First-principles data

crystal; space group; functional; Debye temperature from elastic constants [K]
CdBe3SSe3; R3m, no. 160; DFT-PBEsol; 351.4